Computed values

When a-Si<sub>0.6</sub>Y<sub>0.4</sub>O<sub>1.54</sub>N<sub>0.17</sub> in contact with 4H-SiC is calculated with r2SCAN (remark: a learned potential made the glass), the density of the insulating layer is 3.484 g/cm3 and the high-frequency dielectric constant of the insulator is 2.921. We ran dielectric-dependent PBE0 on a-Nb<sub>0.8</sub>Ga<sub>0.2</sub>O<sub>2.3</sub> in contact with Si (remark: a learned potential made the glass; this method failed its lab check) and found that its calculated insulator band gap is 5.597 eV. We ran r²SCAN+rVV10 with HSE06 band edges on a SrTiO<sub>3</sub>(110)/CsHgF<sub>3</sub>(110) junction and found that its valence band offset ΔE<sub>v</sub> (positive if lower in CsHgF<sub>3</sub>) is 0.61 eV and its conduction band offset ΔE<sub>c</sub> (positive if lower in CsHgF<sub>3</sub>) is 1.61 eV. When the Si(001)–NiAs<sub>2</sub> interface is calculated with r2SCAN, the interfacial energy γ is 0.83 J m⁻². We ran r²SCAN+rVV10 on the rock salt-type SrO(110)/Ti(0001) interface and found that its interfacial distance is 2.09 angstrom. When P-3m1 MgCl2(0001) on P42/mnm SnO2(100) is calculated with r²SCAN+rVV10, the W<sub>sep</sub> is 0.23 J m⁻², the shortest interfacial contact distance is 3.13 angstrom and the interfacial dipole energy is -0.31 eV. When the ZnO(0001)–TiFe<sub>2</sub> interface is calculated with r²SCAN with HSE06 band edges (remark: this method failed its lab check), the electron injection barrier is -0.95 eV and the hole injection barrier is 3.45 eV. We ran r²SCAN+rVV10 on a ScGe<sub>2</sub>(010)/NaCl(100) junction (remark: this method failed a lab check: work of separation) and found that its W<sub>sep</sub> is 0.92 J m⁻². We ran HSE06 on a CuInSe<sub>2</sub>(110)/cubic CdS(110) junction (remark: this method missed its lab check) and found that its conduction band offset ΔE<sub>c</sub> (positive if lower in CdS) is -0.13 eV. Experiment gives the interface of CdS with CuInSe2 a conduction band offset of 0.31 eV (in size, (001) face, CdS on decapped CuInSe2(001), photoemission). We ran r²SCAN+rVV10 with dielectric-dependent hybrid r²SCAN band edges on an AlGaAs<sub>2</sub>(100) [zincblende (110)]/AlInAs<sub>2</sub>(100) [zincblende (110)] junction (remark: not checked against measurements) and found that its valence band offset ΔE<sub>v</sub> (positive if lower in AlInAs<sub>2</sub>) is -0.14 eV and its conduction band offset ΔE<sub>c</sub> (positive if lower in AlInAs<sub>2</sub>) is 0.13 eV. We ran r²SCAN with HSE06 band edges on the H-terminated diamond(001)–VGe<sub>2</sub> interface (remark: this method failed its lab check) and found that its electron injection barrier is 4.95 eV and its hole injection barrier is 0.34 eV. When I4mm BaSrTi2O6(100) [perovskite (110)] on R-3m RbErO2(10-11) is calculated with r²SCAN+rVV10 with HSE06 band edges (remark: 4f levels left out), the valence band offset ΔE<sub>v</sub> (positive if lower in RbErO<sub>2</sub>) is 0.14 eV and the conduction band offset ΔE<sub>c</sub> (positive if lower in RbErO<sub>2</sub>) is -1.64 eV. When Al in place of Si at the interface of Er3Si5(0001) on Si(111) (1.3×10¹⁴ per cm²) is calculated with HSE06 (remark: a coarse k-mesh; an idealized interface; the same calculation in r2SCAN failed its lab check), the change in n-type Schottky barrier height (doped − undoped) is 0.27 eV. We ran r2SCAN on AgMo on amorphous HfO2 (remark: a learned potential made the glass; this method failed a lab check: effective work function on HfO₂) and found that its effective workfunction Φ<sub>eff</sub> is 3.939 eV. We ran r2SCAN on the Si(110)–ZrH interface and found that its interfacial energy γ is -0.21 J m⁻². When a Sr<sub>2</sub>TiO<sub>4</sub>(001)/ZnGa<sub>2</sub>Se<sub>4</sub>(100) junction is calculated with r²SCAN+rVV10 with HSE06 band edges, the valence band offset ΔE<sub>v</sub> (positive if lower in ZnGa<sub>2</sub>Se<sub>4</sub>) is 1.19 eV and the conduction band offset ΔE<sub>c</sub> (positive if lower in ZnGa<sub>2</sub>Se<sub>4</sub>) is 2.29 eV.